Calculated properties

Within HSE06, the (110) surface plane of BaSr4Ca (space group P4/mmm, No. 123) (t_film = 6.7 Å) (remark: doubtful: it includes the strain energy of another functional's geometry) is found to have a surface energy of 0.33 J/m².
The (100) surface of Mg2Zn2Al (space group P4/mbm) (13.2 Å film) was studied in HSEsol (remark: doubtful: it includes the strain energy of another functional's geometry), where its surface energy equals 1.07 J/m².
The (11-20) surface plane of W2Al (space group P-3m1, No. 164) (t_film = 8.9 Å) was studied in r2SCAN, where its surface energy equals 2.69 J/m².
Within N12, the (001) surface plane of strontium tellurate (space group C2/c, No. 15) (t_film = 8.2 Å) is found to have a surface energy of 0.79 J/m².
The (010) surface plane of Au6CuAl2 (space group Fmmm, No. 69) (t_film = 11.2 Å) was studied in WC (remark: doubtful: it includes the strain energy of another functional's geometry), where its surface energy equals 0.86 J/m².
Within LDA, the (110) surface plane of BaCuBi (space group I41md, No. 109) (t_film = 8.3 Å) (remark: doubtful: it includes the strain energy of another functional's geometry) is found to have a surface energy of 0.74 J/m².
Within r2SCAN+rVV10, the (110) surface plane of Sc5MnCu4 (space group P4/mmm, No. 123) (t_film = 4.5 Å) is found to have a surface energy of 1.42 J/m².
The (010) surface plane of Cd5S2SeTe2 (space group Cm, No. 8) (t_film = 8.7 Å) was studied in MACE-MPA-0 (machine-learned potential), where its surface energy equals 0.20 J/m².
Within HSE06, the (010) surface plane of SrMgZn2F8 (space group Cmmm, No. 65) (t_film = 7.0 Å) is found to have a surface energy of 0.35 J/m².
Within HSE12s, the (10-11) surface plane of Ta2Mo5 (space group R-3m, No. 166) (t_film = 11.4 Å) (remark: doubtful: it includes the strain energy of another functional's geometry) is found to have a surface energy of 3.63 J/m².
The (100) surface plane of Mg2Rh2Al (space group P4/mbm, No. 127) (t_film = 12.6 Å) was studied in LDA (remark: doubtful: it includes the strain energy of another functional's geometry), where its surface energy equals 2.06 J/m².
The (100) surface of Pt3Si (space group Pnma) (13.8 Å film) was studied in r2SCAN, where its surface energy equals 1.74 J/m².